DFT-PBEsol gives RbYF4 (R-3m, no. 166) (using the KYF4 cell parameters) a lowest zone-centre optic mode frequency (negative when imaginary) of 71.31 1/cm.